NbHfRu4Si4 (space group P4/mmm, tetragonal) / PET-OMat-S (machine-learned potential) / bulk modulus: 197 GPa